First-principles data

RPBE on rescaled r2SCAN geometries gives cleavage along a (111) plane doped with Re at Co sites in Co1 Si2 [Fm3̄m] (C1 fluorite type, Re density 2.05 nm⁻² (1/4 planar primitive cells), cell kept neutral, split between atomic planes 1.53 Å apart, Si as the outermost layer on each side) (remark: not checked against measurements) a relaxed ΔW_sep per Re atom (bulk-to-surface E_seg, negative if embrittling) of -0.52 eV, a relative change in relaxed work of separation with respect to the pure crystal of -6.3 % and a relaxed work of separation W_sep (both surfaces combined) of 2.46 J m⁻².